First-principles data

Task: estimate the rev-vdW-DF2 result for the reaction H2* + O* → OH* + H* on Ru(10-15) precovered with 8.9 O per nm² (1.35 nm² cell) (remark: this method missed its lab check on clean surfaces' barriers; the layer rearranges into a higher form than its reference, and a lower one may exist; the search may have missed a lower arrangement of the layer).
Answer: transition-state energy relative to the separately adsorbed reactants 0.39 eV, E_a,rev (from separately adsorbed products) 1.23 eV and TS energy shift, covered minus clean surface, gas-referenced 1.23 eV

Q: What does rev-vdW-DF2//r2SCAN+rVV10 give for the reaction C2H2(g) → C2H2* (addition to dangling bonds; one C atom bonds to each site) at the two atoms of one dimer (bare Ge and bare Ge) on 2×1-reconstructed Ge(001), otherwise H-terminated (A = 2.56 nm² per surface cell) (remark: r2SCAN+rVV10 missed its lab check on barriers)?
A: The activation energy from the adsorbed state is 0.21 eV, the transition state energy with respect to the isolated reactants is -0.21 eV and the barrier for the reverse reaction is 1.54 eV.

Task: estimate the CCSD(T)//ωB97X-D3(BJ) result for dissociative electron attachment to gas-phase SeHI yielding H⁻ and SeI (remark: not checked against measurements).
Answer: thermochemical reaction threshold ΔE(0 K) 2.22 eV

Q: What does CCSD(T)//ωB97X-D3(BJ) give for the gas-phase dissociative ionization e⁻ + ZnH(SMe) → Zn(SMe)⁺ + H + 2 e⁻ (remark: not checked against measurements)?
A: The thermochemical reaction threshold ΔE(0 K) is 11.10 eV.

Q: What does DFT (r2SCAN) give for an O atom (bonded to 2 In and 1 Zn; 3.90 Å from the defect) at an O vacancy holding one H (charge -1; as H on metal; the missing O was bonded to 2 In and 1 Ga; nearest metals Ga at 1.7 Å, In at 1.8 Å, In at 2.2 Å, Ga at 3.3 Å and Zn at 3.5 Å) in amorphous InGaZnO4 (cooled at 3 K/ps) (remark: not checked against measurements; a learned potential made the glass; it may ionize in a larger cell; metals trap two of the electrons, and in HSE06 such forms are almost never as stable as charge +1; without the cell's charged background, about 0.2 eV higher per unit of positive charge; with the core hole its sign may differ)?
A: The initial-state O 1s core-level binding energy shift relative to the O average in the defect-free film is -0.77 eV and the initial-state ΔBE(O 1s) vs. the same atom without the defect is -0.12 eV.

Task: estimate the ωB97M-V/C-PCM//B3LYP-D4 result for Si–Si bond rupture in aqueous medium with HF2⁻ as the etching species (silicon represented by the cluster SiHF2–SiH3) (3 additional explicit H₂O, etchant at 1 mol L⁻¹, associative reaction path) (remark: this method missed its lab check; in ωB97M-V/SMD it lies below a neighboring minimum, so is no barrier from that side).
Answer: Gibbs free energy change at 25 °C from the separated reactants to transition state 4 (in which 2 H transfers occur) 20.3 kJ/mol

Task: estimate the PBEsol + transition-state theory with r2SCAN vibrations result for the point defect Rh_i in Rh2Si (Pnma) (remark: the same calculation in r2SCAN missed its lab check on diffusion in compounds).
Answer: log10(D_defect,a / cm² s⁻¹) at 300 °C -6.7

Q: What does RPBE on rescaled rev-vdW-DF2 geometries give for Co/Si-terminated CoSi2(110) with one outermost Co atom replaced by F (F displaced from the lattice site after relaxation) (remark: the same calculation in rev-vdW-DF2 missed its lab check on pure metals)?
A: The substitutional defect formation energy E_f (F source: gaseous HF − ½ H2, Co sink: ferromagnetic solid Co) is 0.21 eV and the segregation energy ΔE_seg referenced to a like site 3.8 Å beneath the surface (negative values favour this site) is -2.55 eV.